Q: What does r2SCAN meta-GGA give for SrBiSb (No. 11)?
A: The magnetic moment is 0.00 μB/atom.

Q: What does r2SCAN+rVV10 give for ClOF3 (chlorine oxide trifluoride) (No. 8)?
A: The magnetic moment is 0.00 μB/atom.

Q: What does r2SCAN+U give for FeCrF7 (No. 74)?
A: The magnetic moment is 0.00 μB/atom.

Task: estimate the DFT (PBE) result for Li4NiWO6 (No. 5).
Answer: magnetic moment 0.17 μB/atom

Task: estimate the r2SCAN meta-GGA result for Cd5OS4 (No. 119).
Answer: magnetic moment 0.00 μB/atom

Q: What does r2SCAN meta-GGA give for TiMnP (No. 62)?
A: The magnetic moment is 0.67 μB/atom.

Task: estimate the r2SCAN+rVV10 result for RaIn2Te4 (No. 97).
Answer: magnetic moment 0.00 μB/atom

Task: estimate the r2SCAN+rVV10 result for HfAs2Te3 (No. 36).
Answer: magnetic moment 0.00 μB/atom